Computed values

When a cobalt dopant on an iron site in FeSc3Si3 (space group No. 12) (substituted fraction x = 1/6) is calculated with hybrid DFT (HSE06), the near-Fermi-level density of states (DOS, window half-width ≈ 0.4 eV) is 0.407 states/eV per atom. When a nitrogen dopant on a carbon site in AuHf4C2S (space group No. 187) (substituted fraction x = 1/8) is calculated with OFR2 (remark: doubtful: it includes the strain energy of another functional's geometry), the ΔE_sub is -1.48 eV. We ran r2SCAN+rVV10 on a lead dopant on an indium site in ordered In0.4Ga0.4Al0.2As (space group No. 119) (substituted fraction x = 1/6) and found that its ΔE_sub is 1.63 eV. When the AlCo2Ru (110) surface (space group No. 225) (slab thickness = 4.1 Å) is calculated with DFT-PBEsol, the near-Fermi-level density of states (DOS, window half-width ≈ 0.2 eV) is 1.177 states/eV per atom, the spin polarisation in the vicinity of the Fermi level is -0.58 % and the largest on-site spin moment is 1.119 μB. We ran DFT (r2SCAN) on a nickel dopant on a rhodium site (site 1 of 2) in Co7Rh3 (space group No. 187) (16.7% Ni substitution) and found that its near-Fermi-level density of states (DOS, window half-width ≈ 0.4 eV) is 0.785 states/eV per atom, its spin polarisation in the vicinity of the Fermi level is -57.87 %, its net spin magnetisation per cell is 30.21 μB and its largest on-site spin moment is 2.078 μB. When Al4NiCo5Ta2 (space group No. 139) is calculated with hybrid DFT (HSE06), the near-Fermi-level density of states (DOS, window half-width ≈ 0.4 eV) is 0.280 states/eV per atom and the formation energy referenced to the P4/mmm phases of TaCo3Al2 and TaNi3Al2 is 0.615 meV per atom. When InCuMgTe3 (space group No. 8) is calculated with PET-OMat-S (machine-learned potential), the volume per atom is 32.3 Å3/atom. When a neutral vacant nickel site in HMnNiO3 (space group No. 36) (periodic cell with 24 atoms) is calculated with hybrid DFT (HSE06), the calculated largest energy gap near the Fermi level is 1.038 eV, the calculated HOMO-LUMO energy gap ΔE_HL is 0.671 eV, the net spin magnetisation per cell is 2 μB and the largest on-site spin moment is 3.701 μB. We ran vdW-DF-cx on a cadmium dopant on a zinc site in ZnIr3W2 (space group No. 123) (substituted fraction x = 1/4) (remark: doubtful: it includes the strain energy of another functional's geometry) and found that its ΔE_sub is 1.09 eV. When Y substituting for Sc in MgSc2Si2 (space group P4/mbm) (1 in 12) is calculated with DFT (r2SCAN), the near-Fermi-level density of states (DOS, window half-width ≈ 0.4 eV) is 0.350 states/eV per atom. We ran SCAN+rVV10 on Pt5Rh (space group No. 123) and found that its near-Fermi-level density of states (DOS, window half-width ≈ 0.2 eV) is 1.653 states/eV per atom. When hexagonal WO3 (space group P6/mmm) is calculated with DFT (r2SCAN), the formation enthalpy is -2.27 eV/atom. In experiments on WO3 (P21/c), the formation enthalpy is -201.45 kcal/mol (298 K, yellow form). When V3TiO8 (space group No. 21) is calculated with DFT-PBEsol, the calculated VBM–CBM gap is 0.00 eV. When the SnPbSSe (010) surface (space group No. 8) (slab thickness = 8.5 Å) is calculated with DFT (LDA), the ionization potential is 5.21 eV. We ran DFT-PBEsol on the TiCs2ClBr5 (100) surface (space group No. 107) (slab thickness = 11.2 Å) and found that its surface energy is 0.09 J/m2. When a neutral As-on-Sb antisite (site 4 of 4) in In8PAs3Sb4 (space group Pm) (32-atom cell) is calculated with B3LYP, the calculated HOMO-LUMO energy gap ΔE_HL is 0.186 eV. When the WYN3 (010) surface (space group No. 26) (slab thickness = 11.8 Å) is calculated with DFT (r2SCAN), the E_vac − E_CBM is 3.50 eV. When BiFePb2O6 (space group No. 12) is calculated with DFT-PBEsol (remark: not the ground state), the volume per atom is 13.4 Å3/atom. We ran optB86b-vdW on the NiCo2PdGe2 (11-20) surface (space group No. 156) (slab thickness = 4.0 Å) and found that its net spin moment is 0.51 μB/atom. When a lanthanum dopant on a barium site in CuBa2O3 (space group No. 71) (substituted fraction x = 1/10) is calculated with r2SCAN+SOC (remark: doubtful: the average over energy may be far from the value at the Fermi level itself, and can even change the other way), the near-Fermi-level density of states (DOS, window half-width ≈ 0.4 eV) is 0.159 states/eV per atom. When Ba2ThCu2Se5 (space group C2/m) is calculated with hybrid DFT (HSE06), the calculated smallest valence-to-conduction band gap at the same k-point is 1.675 eV. We ran MS1 on manganese disulfide (space group No. 186) (remark: doubtful: it includes the strain energy of another functional's geometry) and found that its formation enthalpy is -0.69 eV/atom. In experiments on MnS2 (Pa-3), the formation enthalpy is -53.5 kcal/mol (298 K). When the Sc8Y (110) surface (space group No. 139) (slab thickness = 6.9 Å) is calculated with DFT-PBEsol, the work function Φ is 3.05 eV. We ran MACE-MPA-0 (machine-learned potential) on the RhTa2Zr2 (110) surface (space group No. 139) (slab thickness = 4.7 Å) and found that its surface energy is 1.79 J/m2. When a neutral Cd vacancy (site 2 of 2) in Cd3S2Se (space group Immm) (30-atom cell) is calculated with hybrid DFT (HSE06), the calculated largest energy gap near the Fermi level is 1.080 eV and the calculated HOMO-LUMO energy gap ΔE_HL is 0.000 eV. We ran DFT-PBEsol on NpOSe (space group P4/nmm) and found that its formation enthalpy is -2.10 eV/atom. We ran vdW-DF-cx on a neutral phosphorus-on-vanadium antisite (14-fold site) in V5B2P (space group No. 140) (32-atom simulation cell, with respect to the elemental phases) (remark: doubtful: it includes the strain energy of another functional's geometry) and found that its defect formation energy is 2.66 eV. When Ag substituting for Bi in Au4InBiSb2 (space group I4/mmm) (1 in 4) is calculated with r2SCAN+SOC, the near-Fermi-level density of states (DOS, window half-width ≈ 0.4 eV) is 0.458 states/eV per atom. We ran optB88-vdW on Ta substituting for V in VRh3 (space group Pm-3m) (1 in 8) and found that its near-Fermi-level density of states (DOS, window half-width ≈ 0.4 eV) is 0.746 states/eV per atom. We ran hybrid DFT (HSE06) on Nb2HfGe (space group No. 63) (remark: doubtful: it includes the strain energy of another functional's geometry) and found that its formation enthalpy is -0.53 eV/atom. We ran HISS on a magnesium dopant on a niobium site (11-fold site) in pentaniobium trisilicide (space group No. 69) (substituted fraction x = 1/20) and found that its near-Fermi-level density of states (DOS, window half-width ≈ 0.4 eV) is 0.260 states/eV per atom. We ran TM on the Zn2Ag2Ba (100) surface (space group No. 139) (slab thickness = 4.7 Å) (remark: doubtful) and found that its near-Fermi-level density of states (DOS, window half-width ≈ 0.2 eV) is 0.512 states/eV per atom.